First-principles data

* monoclinic Ag2CuMnO4 (C2/m, No. 12): r2SCAN+U mass density 6.83 g/cm3, energy above the convex hull of competing phases -37 meV per atom
* orthorhombic B6Lu2Ni3 (Cmmm, No. 65): r2SCAN mass density 8.87 g/cm3, energy above the convex hull of competing phases -34 meV per atom, cohesion energy 6.06 eV atom⁻¹, DOS at E_F 0.35 per eV per atom
* Zr3V2GaAl3 (P63/mcm), no spin: r2SCAN mass density 5.56 g/cm3, cohesion energy 4.78 eV atom⁻¹, DOS at E_F 0.941 per eV per atom
* rhombohedral ordered K0.5Na0.5Br (R-3m, No. 166): PBE mass density 2.85 g/cm3, energy above the convex hull of competing phases 14 meV per atom, cohesion energy 2.84 eV atom⁻¹
* monoclinic Al2Mn2Pt (C2/m, No. 12): r2SCAN+rVV10 mass density 8.44 g/cm3, cohesion energy 4.64 eV atom⁻¹, DOS at E_F 0.432 per eV per atom
* monoclinic AgAsFe2O6 (C2, No. 5): PBE mass density 3.93 g/cm3, energy above the convex hull of competing phases 36 meV per atom, cohesion energy 4.45 eV atom⁻¹
* triclinic BCl3F4S (P-1, No. 2): r2SCAN+D4 mass density 2.33 g/cm3, energy above the convex hull of competing phases -33 meV per atom
* hexagonal NaSbTe2 (P63mc, No. 186): r2SCAN mass density 5.23 g/cm3, energy above the convex hull of competing phases 6 meV per atom, cohesion energy 2.58 eV atom⁻¹ [observed: NaSbTe2 (cubic, Fm-3m): density 5.24 g/cm³ (calculated from lattice parameters; quenched, metastable)]
* rhombohedral CrFeLiO6Os (R3, No. 146): r2SCAN mass density 6.55 g/cm3, cohesion energy 5.24 eV atom⁻¹
* tetragonal Cs3CuO2 (P42/mnm, No. 136): r2SCAN mass density 4.94 g/cm3, cohesion energy 3.07 eV atom⁻¹
* monoclinic Fe2O7V2 (C2/m, No. 12): PBE mass density 4.02 g/cm3, cohesion energy 5.73 eV atom⁻¹, DOS at E_F 0.61 per eV per atom
* monoclinic BRbS3 (P21/c, No. 14): r2SCAN mass density 2.67 g/cm3, energy above the convex hull of competing phases -1 meV per atom, cohesion energy 4.00 eV atom⁻¹
* monoclinic ordered Rb0.5Na0.5FeO2 (Pc, No. 7): r2SCAN mass density 3.77 g/cm3, energy above the convex hull of competing phases 36 meV per atom, cohesion energy 4.57 eV atom⁻¹
* KFeTiO4 (Pc): r2SCAN+U mass density 2.68 g/cm3
* hexagonal MnPRh (P-62m, No. 189): r2SCAN mass density 7.82 g/cm3, cohesion energy 4.76 eV atom⁻¹, DOS at E_F 0.41 per eV per atom
* K3Mo4O12 (P4/mmm): r2SCAN mass density 4.90 g/cm3, energy above the convex hull of competing phases 27 meV per atom, cohesion energy 5.31 eV atom⁻¹, DOS at E_F 0.20 per eV per atom
* monoclinic AlGaTe3 (Cc, No. 9): r2SCAN+rVV10 mass density 5.04 g/cm3, energy above the convex hull of competing phases 8 meV per atom, cohesion energy 3.30 eV atom⁻¹
* hexagonal As2Be3Na3Si (P-6m2, No. 187): r2SCAN mass density 2.66 g/cm3, cohesion energy 3.04 eV atom⁻¹, DOS at E_F 0.18 per eV per atom
* rhombohedral Cl12MnMo2 (R-3, No. 148): r2SCAN+U+rVV10 mass density 3.15 g/cm3
* cubic Cu6O8Pb (Fm-3m, No. 225): r2SCAN mass density 6.04 g/cm3, energy above the convex hull of competing phases 4 meV per atom, cohesion energy 4.06 eV atom⁻¹ [observed: density 6.1 g/cm³ (murdochite, calculated from unit cell, X-ray)]
* hexagonal Gd2N5Nb3 (P63/mmc, No. 194): r2SCAN mass density 9.16 g/cm3, energy above the convex hull of competing phases 45 meV per atom, cohesion energy 6.60 eV atom⁻¹, DOS at E_F 0.02 per eV per atom
* triclinic MgO4V2 (P1, No. 1): r2SCAN+U mass density 4.23 g/cm3, energy above the convex hull of competing phases 38 meV per atom [observed: MgO4V2 (spinel, Fd-3m): density 4.246 g/cm³ (X-ray density)]
* triclinic ClHfHg2I5 (P1, No. 1): vdW-DF3-opt2 mass density 6.01 g/cm3
* monoclinic H3KLi2S3 (Cm, No. 8): r2SCAN mass density 1.51 g/cm3, energy above the convex hull of competing phases 48 meV per atom, cohesion energy 3.04 eV atom⁻¹
* monoclinic InNaS2 (P2/m, No. 10): r2SCAN+rVV10 mass density 4.10 g/cm3, energy above the convex hull of competing phases 40 meV per atom, cohesion energy 3.56 eV atom⁻¹
* tetragonal Al2CrSe4 (I4/m, No. 87): r2SCAN mass density 3.97 g/cm3, energy above the convex hull of competing phases 47 meV per atom, cohesion energy 3.86 eV atom⁻¹
* orthorhombic F9O2Sn2 (Immm, No. 71): PBE mass density 3.61 g/cm3, energy above the convex hull of competing phases -45 meV per atom, cohesion energy 3.63 eV atom⁻¹
* trigonal vanadium(II) bromide (P-3m1, No. 164): r2SCAN+U+rVV10 mass density 4.56 g/cm3, energy above the convex hull of competing phases -220 meV per atom [observed: density 4.58 g/cm³ (298 K)]
* BiCuS2 (Pnma): r2SCAN mass density 6.35 g/cm3, energy above the convex hull of competing phases -10 meV per atom, cohesion energy 3.38 eV atom⁻¹ [observed: density 6.38 g/cm³ (emplectite, 298 K, specific gravity)]
* rhombohedral Fe3O6U (R-3, No. 148): r2SCAN+rVV10 mass density 6.94 g/cm3, energy above the convex hull of competing phases 111 meV per atom, cohesion energy 5.96 eV atom⁻¹
* orthorhombic Mn3Pt4Rh (Cmmm, No. 65): r2SCAN mass density 14.88 g/cm3, energy above the convex hull of competing phases 22 meV per atom, cohesion energy 5.32 eV atom⁻¹, DOS at E_F 0.59 per eV per atom
* Rb2NiP2 (Cmcm): r2SCAN mass density 3.60 g/cm3, energy above the convex hull of competing phases -40 meV per atom, cohesion energy 3.15 eV atom⁻¹